First-principles data

We ran r2SCAN+rVV10 on PtP2S6 (space group No. 5) and found that its bulk modulus is 33 GPa.
We ran r²SCAN on B2 HfPt and found that its interband ε2 (0.5 eV) is 51, its interband ε2 (0.75 eV) is 39, its interband ε2 (1 eV) is 30, its interband ε2 (1.25 eV) is 14, its interband ε2 (1.5 eV) is 14 and its interband ε2 (2 eV) is 8.1.